DFT results

Ni4PdCo (space group C2/m, #12), +3% strain along the [100] axis, no transverse cell relaxation by PET-OMat-S (machine-learned potential) -> elastic strain energy 8.119 meV/atom, tension-positive uniaxial stress 7.240 GPa
ZnHg3S2Se2 (space group P3m1, #156), uniaxial strain ε = +1% along [1-100] by DFT (LDA) -> elastic strain energy 0.296 meV/atom, tension-positive uniaxial stress 0.423 GPa
Ru5Co4 (space group I4/mmm, #139), +2% strain along the [110] axis, no transverse cell relaxation by PET-MAD-S 1.6 (machine-learned potential) -> elastic strain energy 6.037 meV/atom, tension-positive uniaxial stress 7.950 GPa
Fe2Ni7 (space group P-62m), -2.4% biaxial strain in the (10-10) plane by PET-OMat-S (machine-learned potential) -> elastic strain energy 15.11 meV/atom, mean in-plane normal stress in the tension-positive convention -9.619 GPa
Sn5Ge10Pb (space group P3m1), +1% biaxial strain in the (0001) plane by DFT-r2SCAN (remark: doubtful) -> elastic strain energy 1.881 meV/atom
PdRhAs (space group P4/nmm, #129), +1.6% strain along the [100] axis, no transverse cell relaxation by PET-OMat-S (machine-learned potential) -> elastic strain energy 2.444 meV/atom, tension-positive uniaxial stress 2.973 GPa
CdZn2O3 (space group P3m1), +2.25% biaxial strain in the (10-10) plane, other dimensions held by DFT-r2SCAN -> elastic strain energy 11.95 meV/atom, mean in-plane normal stress in the tension-positive convention 6.232 GPa
Ni4CoSi10 (space group C2/m, #12), -3% strain along the [001] axis, no transverse cell relaxation by PET-OMat-S (machine-learned potential) -> elastic strain energy 8.629 meV/atom, tension-positive uniaxial stress -7.322 GPa
L1₂-ordered AgPt3, uniaxial strain ε = -1% along [110] by EAM (force field) -> elastic strain energy 0.953 meV/atom, tension-positive uniaxial stress -2.064 GPa
Bi3Ca7O2 (space group I4/mmm, #139), +2.4% biaxial strain parallel to (001) by PET-OMat-S (machine-learned potential) -> elastic strain energy 6.666 meV/atom, mean in-plane normal stress in the tension-positive convention 1.679 GPa
cubic PbCsCl3, uniaxial strain ε = +3% along [110] by DFT-r2SCAN -> elastic strain energy 1.736 meV/atom, tension-positive uniaxial stress 0.564 GPa
Ga2Ba3Ge2 (space group Immm, #71), +1.2% biaxial strain parallel to (001) by MACE-MPA-0 (machine-learned potential) -> elastic strain energy 1.830 meV/atom, mean in-plane normal stress in the tension-positive convention 0.767 GPa
CrIr3 (space group P63/mmc), +2.25% uniaxial strain along [0001] by DFT-PBEsol -> elastic strain energy 11.67 meV/atom, tension-positive uniaxial stress 12.31 GPa
CrB-type ScSi, +2% biaxial strain parallel to (100) by PET-OMAD-S (machine-learned potential) -> elastic strain energy 8.871 meV/atom, mean in-plane normal stress in the tension-positive convention 4.016 GPa
ordered In0.75Ga0.25As (space group Amm2, #38), +1.5% biaxial strain parallel to (001) by DFT-r2SCAN -> elastic strain energy 3.989 meV/atom, mean in-plane normal stress in the tension-positive convention 1.433 GPa
Au4Zn2Al (space group I4/mmm), +1.6% biaxial strain in the (001) plane by DFT-r2SCAN (remark: doubtful) -> elastic strain energy 1.576 meV/atom